First-principles data

With DFT (PBEsol), we obtain for chalcopyrite CuGaS2 a formation energy of -0.61 eV atom⁻¹.

With optB88-vdW, we obtain for KAl3(SO4)2(OH)6 (space group R-3m) a formation energy of -1.98 eV atom⁻¹. Experimentally, it has a formation enthalpy of -5169.8 kJ/mol (alunite, 298 K, synthetic, almost stoichiometric).